Computed values

r2SCAN meta-GGA run on WRh [Pmma] finished: density = 16.29 g/cm³, energy above competing phases = 55 meV/atom, cohesive energy = 6.85 eV/atom, states at Fermi level = 0.69 per eV per atom
r2SCAN meta-GGA run on CuGa2AsTe2 [I-4m2, no. 119] finished: density = 5.74 g/cm³, energy above competing phases = 17 meV/atom, cohesive energy = 3.19 eV/atom